DFT results

Formula & Space group & Case & Method & Remark & Substitution energy E$_{sub}$ [eV] \\
\hline
3C-AlN & - & Se$_{N}$, 1 in 27 & SevenNet-0+D3(BJ) (machine-learned potential) & - & 4.03 \\
ScTi3N4 & Pm-3m & In substituting for Ti, 1 in 12 & MACE-MPA-0 (machine-learned potential) & - & 5.01 \\
ordered Mg$_{0.875}$Zn$_{0.125}$O & P2/m & F$_{O}$ (site 4 of 4), 1 in 16 & PBE+D3(BJ) & doubtful: it includes the strain energy of another functional's geometry & 2.16 \\
potassium cadmium antimonide KCdSb & P4/nmm & Ge$_{Sb}$, 1 in 8 & PET-OMat-S (machine-learned potential) & - & 1.06 \\
W$_2$CuAl$_5$ intermetallic & Cmmm & Ni$_{Cu}$, under +1.6% of biaxial strain in the (110) plane, 1 in 4 & DFT (r2SCAN) & doubtful: it includes the strain energy of another functional's geometry & 0.12 \\
ordered In$_{0.25}$Ga$_{0.75}$Te$_{0.25}$Se$_{0.75}$ & P3m1 & Br$_{Te}$, under -0.75% of biaxial strain in the (0001) plane (on the ordered crystal's own axes), 1 in 4 & PBE+D3(BJ) & doubtful & -0.11 \\
ordered Mg$_{0.5}$Zn$_{0.5}$S$_{0.75}$Te$_{0.25}$ & Amm2 & Ga$_{Zn}$, 1 in 8 & PBE+D3 & doubtful: it includes the strain energy of another functional's geometry & 1.01 \\
zinc-blende AlP & F-43m & In$_{Al}$, 1 in 16 & DFT (r2SCAN) & doubtful: it includes the strain energy of another functional's geometry & 0.84 \\
ordered SnS$_{0.5}$Se$_{0.5}$ & Pmn2$_1$ & Br$_{S}$, 1 in 8 & MACE-MPA-0 (machine-learned potential) & doubtful: it includes the strain energy of another functional's geometry & -0.32 \\
NbAl5 & C2/c & Zn substituting for Al (next to 10 Al and 2 Nb), 1 in 30 & PET-OMAD-S (machine-learned potential) & - & 0.26 \\
As$_2$S$_3$Y$_4$ & P-6m2 & Sr$_{Y}$ (10-fold site), 1 in 12 & DFT (r2SCAN) & doubtful: it includes the strain energy of another functional's geometry & 1.14 \\
ordered Sn$_{0.25}$Si$_{0.75}$ & R3m & B$_{Si}$ (next to 3 Si and 1 Sn), 1 in 21 & DFT (PBEsol) & - & 0.91 \\
HfSn2SiO8 & Cmm2 & Ge substituting for Sn (site 1 of 2), 1 in 8 & DFT (PBEsol) & - & 0.39 \\
β-AuTi$_3$ & - & Pt$_{Au}$, 1 in 8 & DFT (PBEsol) & - & -1.00 \\
marcasite-type P$_2$Ru & - & Mn$_{Ru}$, 1 in 8 & DFT (PBEsol) & doubtful: it includes the strain energy of another functional's geometry & 0.61 \\
CGe$_4$Si$_5$ & R3m & substitutional vanadium impurity at the Si site (site 2 of 5), 1 in 15 & DFT (PBEsol) & - & 2.61 \\